Simulation summary

At the PET-OMAD-S (machine-learned potential) level, YTaO4 in I41/amd (remark: without LO-TO splitting) shows a highest zone-center phonon of 915 cm⁻¹. As measured, YTaO4 (M fergusonite (monoclinic)) has a highest zone-centre phonon of 825 cm⁻¹ (Raman-active modes only, Raman spectroscopy).